First-principles data

- BiH3 (Pm-3m): PBEsol energy of formation 0.4 eV per atom